DFT results

Formula	Symmetry	Case	Theory	Remark	Result
LaIr	P63/mmc	(10-10) surface, 3.8 Å film	vdW-DF-cx	doubtful: it includes the strain energy of another functional's geometry	surface energy σ 1.58 J/m^2
MoPd<sub>12</sub>Sn<sub>3</sub> intermetallic	P4/mmm	Sb at the Sn position (Sb<sub>Sn</sub>) (site 1 of 2), site fraction 1/6	r2SCAN+rVV10	-	substitution energy E<sub>sub</sub> 0.65 eV
Cu<sub>3</sub>Al intermetallic	P6<sub>3</sub>/mmc	-	vdW-DF3-opt2	-	density of states N(E) averaged over approximately E<sub>F</sub> ± 0.4 eV 0.306 states/eV per atom
Ba<sub>3</sub>V<sub>2</sub>O<sub>8</sub> (barium vanadium oxide)	R-3m	As at the O position (As<sub>O</sub>) (5-fold site), site fraction 1/16	r²SCAN	-	substitution energy E<sub>sub</sub> 6.65 eV
Mn<sub>2</sub>TiS<sub>4</sub> (manganese titanium sulfide)	Cm	(010) surface plane, 4.8 Å slab	GGA-PBEsol	-	density of states N(E) averaged over approximately E<sub>F</sub> ± 0.2 eV 0.555 states/eV per atom; spin polarisation near the Fermi level -9.21 %; maximum spin magnetic moment on a single atom 2.788 Bohr magnetons
Cu3AsS4	Pmn21	Ni substituting for Cu (site 1 of 2), 1 in 12	r2SCAN+rVV10	-	substitution energy E<sub>sub</sub> 0.34 eV
Co3Pt3Ni2	Immm	(100) surface, 5.4 Å film	GGA-PBEsol	-	density of states N(E) averaged over approximately E<sub>F</sub> ± 0.2 eV 1.468 states/eV per atom; spin polarisation near the Fermi level -72.35 %; maximum spin magnetic moment on a single atom 2.088 Bohr magnetons
HfSe<sub>5</sub> (hafnium selenide)	Cmcm	free-standing 2D crystal, 1L	HSE06+D3(BJ)	doubtful: it includes the strain energy of another functional's geometry	formation energy from the elements -0.63 eV/atom